At the r²SCAN level, Sc3Zr2Fe2 (C2/m) shows a field gradient Vzz (Zr) of -4.07 ×10²¹ V/m², a field gradient's asymmetry (Zr) of 0.05, a quadrupole coupling size (Zr) of 17.3 MHz, a highest NQR line (Zr) of 5.19 MHz, a field gradient Vzz (Fe) of -2.13 ×10²¹ V/m² and a field gradient's asymmetry (Fe) of 0.25.

At the r²SCAN level, Mn₂ZnC (P6₃/mmc, #194) shows a field gradient Vzz (Mn) of 0.72 ×10²¹ V/m², a field gradient's asymmetry (Mn) of 0.00, a quadrupole coupling size (Mn) of 5.73 MHz, a highest NQR line (Mn) of 1.72 MHz, a field gradient Vzz (Zn) of -6.79 ×10²¹ V/m² and a field gradient's asymmetry (Zn) of 0.00.